{"formula": "single gas-phase pair of neutral Ne and Cs atoms", "case": "lowest state found, referenced to the free atoms", "xc": "scalar-relativistic LDA", "remark": "not checked against measurements; the basis may hold a barely bound electron too tightly", "interaction energy (0.35 Å apart) [eV]": 2765.1}
{"formula": "single gas-phase pair of neutral Cd and Hg atoms", "case": "lowest state found, referenced to the free atoms", "xc": "scalar-relativistic LDA", "remark": "not checked against measurements", "interaction energy (1.5 Å apart) [eV]": 39.52, "interaction energy (1.6 Å apart) [eV]": 25.78, "interaction energy (1.8 Å apart) [eV]": 10.84, "interaction energy (2 Å apart) [eV]": 4.395, "interaction energy (2.2 Å apart) [eV]": 1.627, "interaction energy (2.4 Å apart) [eV]": 0.460}
{"formula": "single gas-phase pair of neutral Co and Ru atoms", "case": "lowest state found, referenced to the free atoms", "xc": "scalar-relativistic PBE0", "remark": "not checked against measurements", "interaction energy (1.3 Å apart) [eV]": 20.85, "interaction energy (1.4 Å apart) [eV]": 11.78, "interaction energy (1.5 Å apart) [eV]": 6.493, "interaction energy (1.6 Å apart) [eV]": 3.237, "interaction energy (1.8 Å apart) [eV]": -0.374, "interaction energy (2 Å apart) [eV]": -1.560}
{"formula": "an isolated pair of neutral H and F atoms", "case": "lowest electronic state found, relative to the separate atoms", "xc": "scalar-relativistic CCSD(T)", "remark": "not checked against measurements", "interaction energy (0.05 Å apart) [eV]": 1930.5, "interaction energy (0.07 Å apart) [eV]": 1246.2, "interaction energy (0.1 Å apart) [eV]": 759.7, "interaction energy (0.125 Å apart) [eV]": 544.6, "interaction energy (0.15 Å apart) [eV]": 406.5, "interaction energy (0.2 Å apart) [eV]": 241.8}
{"formula": "single gas-phase pair of neutral Fe and Pb atoms", "case": "lowest state found, referenced to the free atoms", "xc": "scalar-relativistic r2SCAN", "remark": "not checked against measurements", "interaction energy (0.35 Å apart) [eV]": 7642.8, "interaction energy (0.4 Å apart) [eV]": 5217.6, "interaction energy (0.45 Å apart) [eV]": 3689.8, "interaction energy (0.5 Å apart) [eV]": 2672.0, "interaction energy (0.6 Å apart) [eV]": 1436.2, "interaction energy (0.7 Å apart) [eV]": 802.8}
{"formula": "single gas-phase pair of neutral Na and Cd atoms", "case": "lowest state found, referenced to the free atoms", "xc": "scalar-relativistic MP2", "remark": "not checked against measurements", "interaction energy (3 Å apart) [eV]": 0.072}
{"formula": "single gas-phase pair of neutral Ru and Re atoms", "case": "lowest state found, referenced to the free atoms", "xc": "scalar-relativistic Hartree-Fock", "remark": "not checked against measurements; lacks spin-orbit coupling, which matters here", "interaction energy (1.8 Å apart) [eV]": 6.912, "interaction energy (2 Å apart) [eV]": 3.774}
{"formula": "an isolated pair of neutral Sr and Tc atoms", "case": "lowest electronic state found, relative to the separate atoms", "xc": "scalar-relativistic r2SCAN", "remark": "not checked against measurements; r2SCAN's free Tc atom has a configuration that isn't the lowest in CCSD(T)", "interaction energy (1 Å apart) [eV]": 192.2, "interaction energy (1.1 Å apart) [eV]": 120.5, "interaction energy (1.2 Å apart) [eV]": 76.03, "interaction energy (1.3 Å apart) [eV]": 48.09, "interaction energy (1.4 Å apart) [eV]": 29.89, "interaction energy (1.5 Å apart) [eV]": 18.20}
{"formula": "single gas-phase pair of neutral Ar and Ti atoms", "case": "lowest state found, referenced to the free atoms", "xc": "scalar-relativistic r2SCAN", "remark": "not checked against measurements; r2SCAN's free Ti atom has a configuration that isn't the lowest in CCSD(T)", "interaction energy (2.4 Å apart) [eV]": 0.344, "interaction energy (2.6 Å apart) [eV]": 0.147, "interaction energy (2.8 Å apart) [eV]": 0.061, "interaction energy (3 Å apart) [eV]": 0.021}
{"formula": "single gas-phase pair of neutral As and Ta atoms", "case": "lowest state found, referenced to the free atoms", "xc": "scalar-relativistic LDA", "remark": "not checked against measurements", "interaction energy (0.35 Å apart) [eV]": 8296.0, "interaction energy (0.4 Å apart) [eV]": 5620.3, "interaction energy (0.45 Å apart) [eV]": 3944.9, "interaction energy (0.5 Å apart) [eV]": 2835.7, "interaction energy (0.6 Å apart) [eV]": 1495.3, "interaction energy (0.7 Å apart) [eV]": 819.0}
{"formula": "single gas-phase pair of neutral Ni and I atoms", "case": "lowest state found, referenced to the free atoms", "xc": "scalar-relativistic Hartree-Fock", "remark": "not checked against measurements", "interaction energy (0.7 Å apart) [eV]": 695.1, "interaction energy (0.8 Å apart) [eV]": 429.1, "interaction energy (0.9 Å apart) [eV]": 265.2, "interaction energy (1 Å apart) [eV]": 162.8, "interaction energy (1.1 Å apart) [eV]": 102.1, "interaction energy (1.2 Å apart) [eV]": 65.99}
{"formula": "an isolated pair of neutral B and Bi atoms", "case": "lowest electronic state found, relative to the separate atoms", "xc": "scalar-relativistic ωB97M-V", "remark": "not checked against measurements; lacks spin-orbit coupling, which matters here", "interaction energy (0.8 Å apart) [eV]": 146.3, "interaction energy (0.9 Å apart) [eV]": 91.60, "interaction energy (1 Å apart) [eV]": 58.48, "interaction energy (1.1 Å apart) [eV]": 37.59, "interaction energy (1.2 Å apart) [eV]": 23.97, "interaction energy (1.3 Å apart) [eV]": 14.88}
{"formula": "homonuclear pair of neutral calcium atoms in isolation", "case": "lowest state found, referenced to the free atoms", "xc": "scalar-relativistic CCSD(T)", "remark": "not checked against measurements; less sure, as one determinant describes the pair poorly", "interaction energy (0.25 Å apart) [eV]": 5007.5, "interaction energy (1.6 Å apart) [eV]": 14.06, "interaction energy (3.25 Å apart) [eV]": 0.509, "interaction energy (3.5 Å apart) [eV]": 0.206, "interaction energy (3.75 Å apart) [eV]": 0.047}
{"formula": "an isolated pair of neutral Cr and Ir atoms", "case": "lowest electronic state found, relative to the separate atoms", "xc": "scalar-relativistic LDA", "remark": "not checked against measurements; lacks spin-orbit coupling, which matters here", "interaction energy (1 Å apart) [eV]": 131.8, "interaction energy (1.1 Å apart) [eV]": 76.42, "interaction energy (1.2 Å apart) [eV]": 42.81, "interaction energy (1.3 Å apart) [eV]": 22.41, "interaction energy (1.4 Å apart) [eV]": 10.24, "interaction energy (1.5 Å apart) [eV]": 3.112}
{"formula": "single gas-phase pair of neutral Lu and Pt atoms", "case": "lowest state found, referenced to the free atoms", "xc": "scalar-relativistic CCSD(T)", "remark": "not checked against measurements; lacks spin-orbit coupling, which matters here", "interaction energy (1.1 Å apart) [eV]": 167.1, "interaction energy (1.2 Å apart) [eV]": 101.8, "interaction energy (1.3 Å apart) [eV]": 61.68, "interaction energy (1.4 Å apart) [eV]": 36.54, "interaction energy (1.5 Å apart) [eV]": 20.67, "interaction energy (1.6 Å apart) [eV]": 10.60}
{"formula": "single gas-phase pair of neutral Fe and Y atoms", "case": "lowest state found, referenced to the free atoms", "xc": "scalar-relativistic r2SCAN", "remark": "not checked against measurements", "interaction energy (1.2 Å apart) [eV]": 33.06, "interaction energy (1.3 Å apart) [eV]": 18.23, "interaction energy (1.4 Å apart) [eV]": 9.277, "interaction energy (1.5 Å apart) [eV]": 4.082, "interaction energy (1.6 Å apart) [eV]": 1.269, "interaction energy (1.8 Å apart) [eV]": -1.299}
{"formula": "homonuclear pair of neutral cobalt atoms in isolation", "case": "lowest state found, referenced to the free atoms", "xc": "scalar-relativistic r2SCAN", "remark": "not checked against measurements; r2SCAN's free Co atom has a configuration that isn't the lowest in CCSD(T)", "interaction energy (1.4 Å apart) [eV]": 6.051, "interaction energy (1.5 Å apart) [eV]": 2.538, "interaction energy (1.6 Å apart) [eV]": 0.479, "interaction energy (1.8 Å apart) [eV]": -1.460, "interaction energy (2 Å apart) [eV]": -2.026}
{"formula": "single gas-phase pair of neutral Br and Bi atoms", "case": "lowest state found, referenced to the free atoms", "xc": "scalar-relativistic LDA", "remark": "not checked against measurements; lacks spin-orbit coupling, which matters here", "interaction energy (1.8 Å apart) [eV]": 6.653, "interaction energy (2 Å apart) [eV]": 0.360, "interaction energy (2.2 Å apart) [eV]": -2.392, "interaction energy (2.4 Å apart) [eV]": -3.390}
{"formula": "single gas-phase pair of neutral Si and Ga atoms", "case": "lowest state found, referenced to the free atoms", "xc": "scalar-relativistic Hartree-Fock", "remark": "not checked against measurements", "interaction energy (1.1 Å apart) [eV]": 44.79, "interaction energy (1.2 Å apart) [eV]": 30.62, "interaction energy (1.3 Å apart) [eV]": 21.07, "interaction energy (1.4 Å apart) [eV]": 14.38, "interaction energy (1.5 Å apart) [eV]": 9.645, "interaction energy (1.6 Å apart) [eV]": 6.301}
{"formula": "single gas-phase pair of neutral Si and Ni atoms", "case": "lowest state found, referenced to the free atoms", "xc": "scalar-relativistic PBE0", "remark": "not checked against measurements", "interaction energy (1.1 Å apart) [eV]": 30.93, "interaction energy (1.2 Å apart) [eV]": 18.56, "interaction energy (1.3 Å apart) [eV]": 10.84, "interaction energy (1.4 Å apart) [eV]": 5.679, "interaction energy (1.5 Å apart) [eV]": 2.310, "interaction energy (1.6 Å apart) [eV]": 0.165}
{"formula": "an isolated pair of neutral Te and Xe atoms", "case": "lowest electronic state found, relative to the separate atoms", "xc": "scalar-relativistic r2SCAN", "remark": "not checked against measurements", "interaction energy (0.8 Å apart) [eV]": 802.6, "interaction energy (0.9 Å apart) [eV]": 516.4, "interaction energy (1 Å apart) [eV]": 335.5, "interaction energy (1.1 Å apart) [eV]": 223.9, "interaction energy (1.2 Å apart) [eV]": 153.4, "interaction energy (1.3 Å apart) [eV]": 107.2}
{"formula": "an isolated pair of neutral H and Hf atoms", "case": "lowest electronic state found, relative to the separate atoms", "xc": "scalar-relativistic Hartree-Fock", "remark": "not checked against measurements", "interaction energy (0.3 Å apart) [eV]": 487.5, "interaction energy (0.35 Å apart) [eV]": 333.4, "interaction energy (0.4 Å apart) [eV]": 236.6}
{"formula": "single gas-phase pair of neutral B and Ir atoms", "case": "lowest state found, referenced to the free atoms", "xc": "scalar-relativistic MP2", "remark": "not checked against measurements", "interaction energy (0.2 Å apart) [eV]": 6114.0, "interaction energy (0.25 Å apart) [eV]": 3739.5, "interaction energy (0.3 Å apart) [eV]": 2447.8, "interaction energy (0.35 Å apart) [eV]": 1658.3, "interaction energy (0.4 Å apart) [eV]": 1150.2, "interaction energy (0.45 Å apart) [eV]": 817.7}
{"formula": "single gas-phase pair of neutral Li and Pt atoms", "case": "lowest state found, referenced to the free atoms", "xc": "scalar-relativistic CCSD(T)", "remark": "not checked against measurements; lacks spin-orbit coupling, which matters here", "interaction energy (1.3 Å apart) [eV]": 5.319, "interaction energy (1.4 Å apart) [eV]": 2.751, "interaction energy (1.5 Å apart) [eV]": 1.061, "interaction energy (1.6 Å apart) [eV]": -0.145, "interaction energy (1.8 Å apart) [eV]": -2.033}
{"formula": "an isolated pair of neutral In and Sb atoms", "case": "lowest electronic state found, relative to the separate atoms", "xc": "scalar-relativistic ωB97M-V", "remark": "not checked against measurements", "interaction energy (0.35 Å apart) [eV]": 9277.1, "interaction energy (0.4 Å apart) [eV]": 6456.2, "interaction energy (0.45 Å apart) [eV]": 4694.7, "interaction energy (0.5 Å apart) [eV]": 3494.6, "interaction energy (0.6 Å apart) [eV]": 1987.1, "interaction energy (0.7 Å apart) [eV]": 1154.9}
{"formula": "single gas-phase pair of neutral Ge and Tc atoms", "case": "lowest state found, referenced to the free atoms", "xc": "scalar-relativistic MP2", "remark": "not checked against measurements", "interaction energy (1.8 Å apart) [eV]": 0.209, "interaction energy (2 Å apart) [eV]": -1.428}
{"formula": "single gas-phase pair of neutral F and Sb atoms", "case": "lowest state found, referenced to the free atoms", "xc": "scalar-relativistic ωB97M-V", "remark": "not checked against measurements", "interaction energy (0.2 Å apart) [eV]": 8430.2, "interaction energy (0.25 Å apart) [eV]": 5189.4, "interaction energy (0.3 Å apart) [eV]": 3414.2, "interaction energy (0.35 Å apart) [eV]": 2378.4, "interaction energy (0.4 Å apart) [eV]": 1713.7, "interaction energy (0.45 Å apart) [eV]": 1247.2}
{"formula": "single gas-phase pair of neutral Ni and Zr atoms", "case": "lowest state found, referenced to the free atoms", "xc": "scalar-relativistic MP2", "remark": "not checked against measurements; less sure, as one determinant describes the pair poorly", "interaction energy (0.9 Å apart) [eV]": 172.4, "interaction energy (1 Å apart) [eV]": 101.7, "interaction energy (1.1 Å apart) [eV]": 59.81}
{"formula": "single gas-phase pair of neutral F and Tl atoms", "case": "lowest state found, referenced to the free atoms", "xc": "scalar-relativistic MP2", "remark": "not checked against measurements", "interaction energy (0.25 Å apart) [eV]": 7063.1, "interaction energy (0.3 Å apart) [eV]": 4545.0, "interaction energy (0.35 Å apart) [eV]": 3062.8, "interaction energy (0.4 Å apart) [eV]": 2148.0, "interaction energy (0.45 Å apart) [eV]": 1547.6, "interaction energy (0.5 Å apart) [eV]": 1133.3}
{"formula": "single gas-phase pair of neutral Ti and Pb atoms", "case": "lowest state found, referenced to the free atoms", "xc": "scalar-relativistic LDA", "remark": "not checked against measurements", "interaction energy (0.7 Å apart) [eV]": 762.3, "interaction energy (0.8 Å apart) [eV]": 458.0, "interaction energy (0.9 Å apart) [eV]": 287.4}
{"formula": "homonuclear pair of neutral aluminum atoms in isolation", "case": "lowest state found, referenced to the free atoms", "xc": "scalar-relativistic ωB97M-V", "remark": "not checked against measurements", "interaction energy (0.8 Å apart) [eV]": 106.0, "interaction energy (0.9 Å apart) [eV]": 69.08, "interaction energy (1 Å apart) [eV]": 47.26, "interaction energy (1.1 Å apart) [eV]": 33.59, "interaction energy (1.2 Å apart) [eV]": 24.48, "interaction energy (1.3 Å apart) [eV]": 17.94}
{"formula": "single gas-phase pair of neutral Si and Cs atoms", "case": "lowest state found, referenced to the free atoms", "xc": "scalar-relativistic LDA", "remark": "not checked against measurements", "interaction energy (0.25 Å apart) [eV]": 8065.9, "interaction energy (0.3 Å apart) [eV]": 5375.6, "interaction energy (0.35 Å apart) [eV]": 3680.9, "interaction energy (0.4 Å apart) [eV]": 2579.9, "interaction energy (0.45 Å apart) [eV]": 1868.6, "interaction energy (0.5 Å apart) [eV]": 1397.8}